DFT results

crystal	space group	theory	remark	result
Na2Cd2OsO6	C2/m	HSE06	-	computed band-gap energy 1.17 eV
AlFeCuO4	C2221	r²SCAN+U	-	E(VB) − E(VB−1) in the spin channel of the valence-band maximum 0.06 eV
Co2ThAs2	P4/nmm	r2SCAN	-	normalized volume derivative of the magnetic moment, (V/M)(dM/dV) 2.05; bulk modulus (K) 157 GPa
CoSeO3·H2O	P21/c	r²SCAN+U+rVV10	-	effective mass of electrons 45.00 m0
ZrEr3Na3S8	R-3m	r²SCAN shifted to the HSE06 gap	4f levels left out	computed absorption onset relative to the band gap 0.17 eV; E_onset (direct absorption, α = 10/μm) 3.53 eV; linear absorption coefficient (direct transitions, 589 nm) 0.00 per μm; ideal solar cell efficiency for a 0.5 μm thick absorber with direct absorption only 5.5 %
AuYOSe	Cmme	r²SCAN+SOC	-	valence-band spin splitting Δ_v 0.00 meV; linear-in-k valence-band spin-splitting parameter 0.00 eV Å; conduction-band spin splitting 0.00 meV; spin-splitting coefficient α for conduction electrons 0.00 eV Å
KH2S4	P1	r²SCAN+rVV10	-	mean atomic volume 21.1 Å³/atom
LaSn4	Imma	r2SCAN	-	width of the hyperbolic region 0.00 eV; average interband ε₂ between 800 and 2500 nm 73